Calculated properties

Boltzmann equation in r2SCAN predicts that D019 Fe3Sn (temperature: 300) has a mean width of the phonons, as a share of their frequency, at 300 K by the Boltzmann equation in r2SCAN of 4.71 % and a share of the lattice thermal conductivity that is tunnelling between modes at 300 K by the Boltzmann equation in r2SCAN of 13.27 %.

PBEsol gives Nd6 Zn5 (I4/mmm) (wavelength: 633, thickness: 10) a mean absorption of a small sphere in water from 400 to 700 nm of 15.3 μm² per μm³, a mean absorption of a small sphere in water from 700 to 1350 nm of 4.8 μm² per μm³ and a mean ε2 of the transitions between bands from 800 to 2500 nm of 40.6.

r2SCAN predicts that B6 Cr2 V3 (Cmmm) has a formation energy of -0.70 eV/atom.

r2SCAN+rVV10 gives Be1 O4 Y2 (Pnma) a density-of-states mass of the electrons of 0.54 mₑ, a density-of-states mass of the holes of 3.15 mₑ, an electrons' least distance to the next band, among the states near their edge of 0.39 eV, an electron mass in the lightest direction of 0.40 mₑ, an electron mass in the heaviest direction of 0.67 mₑ and a distance from the electrons' edge to the other spin's of 0.00 eV.

the Boltzmann equation for a metal (r2SCAN, scaled by Ziman's formula, with PBEsol's spin-orbit correction) predicts that ZrTiIr (I4mm) (spin-orbit: if heavy) has a phonon-limited resistivity at 77 K by Ziman's formula in r2SCAN, with any correction for spin-orbit coupling of 2.71 μΩ cm.

HSE06 gives Ge2Te3 (C2) a calculated band gap of 1.06 eV.

r2SCAN predicts that Ba1 Cd1 F1 Sb1 (P4/nmm) has a density of 6.21 g/cm³, an energy above competing phases of -24 meV/atom and a cohesive energy of 3.66 eV/atom.

HSE06 gives Li7 O6 Ta1 (R3) a calculated least direct gap of 6.36 eV.

r2SCAN predicts that Bi2 Sn2 Te5 (P-3m1) has an electron-phonon coupling λ with 0.05 electrons per atom in r2SCAN of 0.869, a logarithmic mean energy of the phonons that couple with 0.05 electrons per atom in r2SCAN of 5.8 meV, a superconducting temperature by anisotropic theory with 0.05 electrons per atom in r2SCAN of 3.8 K and a superconducting temperature with 0.05 electrons per atom in r2SCAN of 3.7 K.

r2SCAN gives ilmenite-type MgSnO3 (R-3) a density of 5.62 g/cm³, an energy above competing phases of 9 meV/atom and a cohesive energy of 5.01 eV/atom.

HSE06 gives Ba5 Nb2 O11 (C2/c) a calculated least direct gap of 4.24 eV, a calculated band gap with spin-orbit coupling of 4.23 eV, a density of 5.97 g/cm³ and an energy above competing phases of 10 meV/atom.

r2SCAN predicts that In7 Te1 (Fm-3m) has a volume of 28.0 Å³/atom.